Simulation summary

clean (10-10) surface of GaN, surface Ga atom (bonded to 3 N, and to Cl of the adsorbate; level with the adsorbate-free surface's top heavy atom) beside reacted MoO2Cl2 (split into ClMoO2 (on Ga and N) and Cl (on Ga)), coverage 1.01 × 10¹⁴ cm⁻²
functional: HSE06 ΔSCF on r²SCAN+rVV10 geometries
remark: its lab check passed, but had no case like this; other products may be lower
core-level Ga 2p3/2 binding-energy shift (relative to the substrate's own line): 1.00 eV

gas-phase dissociation ZrCl2(OiPr)⁻ → ZrCl(OiPr)⁻ + Cl
functional: ωB97M-V//ωB97X-D3(BJ)
remark: not checked against measurements
dissociation energy at 0 K: 5.24 eV

the reaction Al(C2H5)3Cl* + RuCl(CO)3* → Al(C2H5)2Cl* + Ru(C2H5)Cl(CO)3* on Al-terminated RuAl(100)
functional: harmonic transition-state theory on RPBE//rev-vdW-DF2
remark: the barrier may be too low, as DFT didn't follow the whole path; the barrier may be far too high, as the path may not begin at the reactant's lowest pose; an earlier saddle may be higher
log10 of the backward rate constant in s⁻¹ (300 °C, per site at unit coverages): -2.9

phosphorus at the coincidence-lattice interface of copper (111) with the nitrogen-terminated (0001) face of WC-type TaN, areal solute density 1/0.66 nm⁻², commensurate 4:3 surface cells, θ = 30°, ε(TaN) = -0.6%, -0.6%
functional: GGA-PBEsol
remark: not checked against measurements; an idealized interface, with no sites tried inside the TaN
segregation energy from a substitutional site in bulk Cu (negative if bound) (most stable site): -0.49 eV

(101) face of α-cristobalite (SiO2) bearing 4.9 silicon–hydrogen bonds per square nanometer, reaction Si-H* + Ru(tmm)(CO)3 → Si-Ru(CO)3(tmm·H)* (Ru(tmm)(CO)3 = tricarbonyl(trimethylenemethane)ruthenium), cell footprint 1.63 nm²
functional: r²SCAN+rVV10
remark: not checked against measurements
reaction energy (from the separated reactants to the adsorbed products): -0.46 eV

one Mo atom inserted into an a-C:H network containing 36% hydrogen, defect charge +2, E_F at mid-gap, mean over cells (lowest-energy site in each)
functional: r²SCAN+rVV10 on r²SCAN geometries
remark: not checked against measurements; the glass is a bond-switching model; charge or spin leaves the guest in some cells
solution energy (against bulk Mo): 5.43 eV
solution energy (against a free Mo atom): -0.56 eV

SiHI3(ads) on Si-terminated WSi2(112), tetragonal phase
functional: rev-vdW-DF2
remark: a pose with a barely broken bond is lower; some starts fell apart, so it may be short-lived
longest I-Si bond length within the adsorbate: 2.47 Å
Si-H bond length within the adsorbate: 1.49 Å

hydroxylated α-Al2O3(0001) surface (15.3 bridging OH nm⁻²), reaction O-H* + BCl3 → O-BCl2* + HCl (first ligand exchange), cell cross-section 1.37 nm² parallel to the surface
functional: r²SCAN+rVV10
remark: not checked against measurements
adsorption energy before reaction (negative if bound): -1.49 eV